Computed values

r²SCAN gives monoclinic Pd8ZnSb2 (C2/m) a density of states at the Fermi energy including spin-orbit interaction of 0.42 per eV per atom.